PET-OMat-S+D3(BJ) (machine-learned potential) predicts that a neutral P vacancy in chalcopyrite MgSiP2 [I-42d] (32-atom cell, from the pure elements) has a formation energy of 2.72 eV.
PET-OMat-S (machine-learned potential) gives neutral antisite Al on the In sublattice (AlIn) in In2AlAs3 [I-4m2, no. 119] (30-atom cell, from the pure elements) a formation energy of -0.46 eV.
GGA-PBEsol predicts that a neutral vacancy on the Ni sublattice (VNi) (site 2 of 2) in CoNi3Si8 [Pmmm, no. 47] (24-atom cell, from the pure elements) has a formation energy of 2.60 eV.
MACE-MPA-0 (machine-learned potential) gives neutral antisite Zn on the Sc sublattice (ZnSc) in ScZnInO4 [Imma, no. 74] (28-atom cell, from the pure elements) a formation energy of 5.98 eV.
PET-OMAD-S (machine-learned potential) predicts that neutral Cu in an interstitial position (Cu(i)) in PbGeSi14 [P-42m, no. 111] (32-atom cell, from the pure elements) has a formation energy of 1.39 eV.
r2SCAN meta-GGA predicts that a neutral vacancy on the Zr sublattice (VZr) in ZrNi5 [F-43m, no. 216] (24-atom cell, Zr-rich) (remark: doubtful: it includes the strain energy of another functional's geometry) has a formation energy of 5.61 eV.
r2SCAN meta-GGA gives a neutral vacancy on the S sublattice (VS) (site 1 of 5) in ordered WS1.25Se0.75 [P3m1, no. 156] (36-atom cell, from the pure elements) (remark: doubtful: it includes the strain energy of another functional's geometry) a formation energy of 3.24 eV.
rVV10 gives a neutral vacancy on the Se sublattice (VSe) (site 3 of 4) in ordered W0.5Mo0.5SeS [P3m1, no. 156] (36-atom cell, from the pure elements) a formation energy of 2.46 eV.
GGA-PBEsol predicts that neutral antisite Ag on the Cs sublattice (AgCs) in Cs2AgBiF6 [Fm-3m, no. 225] (30-atom cell, from the pure elements) has a formation energy of 4.38 eV.
SevenNet-l3i5 (machine-learned potential) gives a neutral Se-on-S antisite in Al4TeSe2S [P3m1] (32-atom cell, from the pure elements) (remark: doubtful: it includes the strain energy of another functional's geometry) a formation energy of 0.29 eV.
MS2 predicts that neutral antisite Ge on the Zr sublattice (GeZr) (site 2 of 2) in ordered ZrGe0.5Si0.5O4 [I-4, no. 82] (24-atom cell, from the pure elements) (remark: doubtful: it includes the strain energy of another functional's geometry) has a formation energy of 8.72 eV.
GGA-PBE predicts that a neutral vacancy on the Hg sublattice (VHg) in cubic CsHgCl3 (40-atom cell, from the pure elements) (remark: doubtful: it includes the strain energy of another functional's geometry) has a formation energy of 1.66 eV.
SevenNet-0 (machine-learned potential) predicts that a neutral vacancy on the Sc sublattice (VSc) in rock-salt ScAs (32-atom cell, As-rich) has a formation energy of 1.13 eV.
DFT-LDA gives neutral Li in an interstitial position (Li(i)) in stishovite (SiO2) (24-atom cell, Si-rich) (remark: doubtful: it includes the strain energy of another functional's geometry) a formation energy of 4.60 eV.
GGA-PBEsol predicts that neutral antisite Al on the Cu sublattice (AlCu) in WMoCuAl5 [P4/mmm, no. 123] (32-atom cell, from the pure elements) has a formation energy of -0.37 eV.
GGA-PBE predicts that a neutral vacancy on the Sc sublattice (VSc) in Sc2O2S [P6_3/mmc, no. 194] (30-atom cell, from the pure elements) (remark: doubtful: it includes the strain energy of another functional's geometry) has a formation energy of 10.57 eV.
GGA-PBE gives a neutral S vacancy (site 2 of 5) in Cd2Zn3S5 [Cm] (30-atom cell, from the pure elements) (remark: doubtful: it includes the strain energy of another functional's geometry) a formation energy of 2.82 eV.
MACE-MPA-0 (machine-learned potential) predicts that a neutral S vacancy in Sn3SSe2 [P-3m1] (24-atom cell, from the pure elements) has a formation energy of 1.37 eV.
r2SCAN+D4 gives a neutral vacancy on the O sublattice (VO) (site 4 of 4) in Mg4Zn3O7 [C2/m, no. 12] (56-atom cell, from the pure elements) (remark: doubtful: it includes the strain energy of another functional's geometry) a formation energy of 5.83 eV.
GGA-PBEsol gives a neutral vacancy on the P sublattice (VP) (next to 3 Ca and 6 Li) in LiCaP [P31m, no. 157] (27-atom cell, from the pure elements) a formation energy of 4.16 eV.
WC predicts that neutral O in an interstitial position (O(i)) in w-BN [P6_3mc, no. 186] (36-atom cell, B-rich) (remark: doubtful: it includes the strain energy of another functional's geometry) has a formation energy of 6.24 eV.
DFT-LDA gives a neutral N vacancy (next to 3 Ge and 1 Si) in Ge5SiN8 [F-43m] (28-atom cell, from the pure elements) (remark: doubtful: it includes the strain energy of another functional's geometry) a formation energy of 3.76 eV.
MACE-MPA-0 (machine-learned potential) gives a neutral vacancy on the P sublattice (VP) (site 1 of 3) in ordered In0.5Al0.5P0.5As0.5 [Pm, no. 6] (24-atom cell, from the pure elements) a formation energy of 2.82 eV.
MACE-MPA-0+D3(BJ) (machine-learned potential) gives neutral Li in an interstitial position (Li(i)) in ordered Cd0.25Zn0.75O [P3m1, no. 156] (32-atom cell, from the pure elements) a formation energy of -1.13 eV.
GGA-PBEsol predicts that a neutral vacancy on the O sublattice (VO) (site 3 of 5) in SrTiGeO5 [P2_1/c, no. 14] (32-atom cell, from the pure elements) has a formation energy of 3.52 eV.
r2SCAN meta-GGA predicts that neutral antisite Al on the Si sublattice (AlSi) in SiAl7 [P4/mmm, no. 123] (32-atom cell, Si-rich) has a formation energy of -0.63 eV.
PET-MAD-S 1.6 (machine-learned potential) predicts that a neutral vacancy on the C sublattice (VC) in Si2CGe [P3m1, no. 156] (under +2% of biaxial strain in the (0001) plane (on the ordered crystal's own axes), 36-atom cell, from the pure elements) has a formation energy of -0.07 eV.
PET-MAD-S 1.6 (machine-learned potential) predicts that a neutral Ga-on-N antisite (site 3 of 4) in Ga3N2P [P3m1] (36-atom cell, from the pure elements) has a formation energy of 4.39 eV.
r2SCAN meta-GGA gives a neutral N interstitial in Co [Fm-3m] (27-atom cell, from the pure elements) a formation energy of 1.16 eV.
GGA-PBE gives neutral antisite Ti on the Sr sublattice (TiSr) in cubic SrTiO3 (40-atom cell, from the pure elements) a formation energy of 4.68 eV.
r2SCAN meta-GGA gives a neutral vacancy on the N sublattice (VN) (next to 6 Zr) in HfZr2CN2 [P3m1, no. 156] (24-atom cell, from the pure elements) a formation energy of 3.61 eV.
GGA-PBEsol predicts that the neutral Ga self-interstitial (Ga(i)) in Ga3PSb2 [P3m1, no. 156] (24-atom cell, from the pure elements) has a formation energy of 1.59 eV.